First-principles data

Zn4PbTe3Se2 in C2/m; PBEsol; E_form -0.25 eV/atom
Ni2ZnSi2 in I4/mmm; PET-OMat-S (machine-learned potential); E_form -0.15 eV/atom
Zr2VSe5S in Cm; r²SCAN+D3(BJ); E_form -1.32 eV/atom
YLa2Al in P4/mmm; optB88-vdW; E_form -0.10 eV/atom
Cu4SiGeS6 in Cm; r2SCAN; E_form -0.49 eV/atom
double perovskite TaScBa2O6 in Fm-3m; HSE06 (remark: doubtful: it includes the strain energy of another functional's geometry); E_form -3.36 eV/atom
Cd2Sr2SiGe in P4mm; rSCAN (remark: doubtful: it includes the strain energy of another functional's geometry); E_form -0.44 eV/atom
SrPdCuZn in R3m; PET-OMAD-S (machine-learned potential); E_form -0.37 eV/atom
Zr3Ti3Zn2Si in P-62m; WC; E_form -0.39 eV/atom
Ag4Sc3Y in P4/mmm; HSE06 (remark: doubtful: it includes the strain energy of another functional's geometry); E_form -0.29 eV/atom
Pd8Zr3Hf in Immm; HSE06; E_form -0.95 eV/atom
Lu4N2O3 in C2/m; PBEsol; E_form -2.62 eV/atom
Mo4C2SiGe in P-6m2; PBEsol; E_form -0.19 eV/atom
GeSSe in P3m1; HSE06+D3(BJ) (remark: doubtful: it includes the strain energy of another functional's geometry); E_form -0.27 eV/atom
Y2PdCdAl4 in Amm2; HSE06 (remark: doubtful: it includes the strain energy of another functional's geometry); E_form -0.64 eV/atom
Mo2Ru3Ni in P-6m2; HSE06; E_form 0.10 eV/atom
Cu2LaBaAs2 in P-3m1; r2SCAN; E_form -0.99 eV/atom
TiZrGe in P-62m; MACE-MPA-0 (machine-learned potential); E_form -0.76 eV/atom
Na4Br3Cl in Pm-3m; LDA; E_form -2.06 eV/atom
MgZr3 in Pmmn; HSE06 (remark: doubtful: it includes the strain energy of another functional's geometry); E_form 0.07 eV/atom
AlLiH2 in Cmcm; r2SCAN; E_form -0.11 eV/atom
Ta2ZrNbN4 in Pmm2; HSE06 (remark: doubtful: it includes the strain energy of another functional's geometry); E_form -1.35 eV/atom
Co6WMo in Cmmm; LDA (remark: doubtful: it includes the strain energy of another functional's geometry); E_form -0.09 eV/atom
Cd4ZnSeTe4 in Imm2; AM05; E_form -0.32 eV/atom
BiAgLi2S4 in I-42m; r²SCAN+D4; E_form -0.66 eV/atom
RuTeSe in Pmn21; r2SCAN; E_form -0.44 eV/atom
SnAuNi2 in Fm-3m; LAK; E_form 0.07 eV/atom
MgSc2GeO6 in R3; SevenNet-0 (machine-learned potential); E_form -2.84 eV/atom
YAgF4 in P4/mmm; WC; E_form -3.12 eV/atom
W2AlC2 in Immm; SevenNet-l3i5 (machine-learned potential) (remark: doubtful: it relaxed to a cell whose proportions differ from the given one's by over 8%); E_form 0.13 eV/atom
MoNi2 in Fd-3m; r²SCAN-L; E_form 0.00 eV/atom
MoNbCSn in P-3m1; r2SCAN; E_form -0.25 eV/atom